Computed values

According to r2SCAN meta-GGA, La6GdSe8 [Fm-3m] has a wavenumber of the lowest-lying optical phonon at the Brillouin zone centre (negative if imaginary) of 66.15 cm⁻¹.
According to MACE-MPA-0 (machine-learned potential), V3Fe4Ga [Pmmm] has a wavenumber of the lowest-lying optical phonon at the Brillouin zone centre (negative if imaginary) of 108.6 cm⁻¹.
At the PET-OMat-S (machine-learned potential) level, Ga7P6Sb [R3m] shows a wavenumber of the lowest-lying optical phonon at the Brillouin zone centre (negative if imaginary) of 34.39 cm⁻¹.
At the MACE-MPA-0 (machine-learned potential) level, Al4Ti3O12 [R-3] shows a wavenumber of the lowest-lying optical phonon at the Brillouin zone centre (negative if imaginary) of 84.61 cm⁻¹.
According to DFT (PBEsol), MnFe3Ni8 [Fmmm] has a wavenumber of the lowest-lying optical phonon at the Brillouin zone centre (negative if imaginary) of 104.5 cm⁻¹.
According to MACE-MPA-0+D3(BJ) (machine-learned potential), MgCu2I4 [I-42m] has a wavenumber of the lowest-lying optical phonon at the Brillouin zone centre (negative if imaginary) of 40.40 cm⁻¹.
At the MACE-MPA-0 (machine-learned potential) level, RbAlBiH [P3m1] shows a wavenumber of the lowest-lying optical phonon at the Brillouin zone centre (negative if imaginary) of 61.85 cm⁻¹.
At the vdW-DF-cx level, Cu2ZnZrSe4 [I-42m] shows a wavenumber of the lowest-lying optical phonon at the Brillouin zone centre (negative if imaginary) of 35.79 cm⁻¹.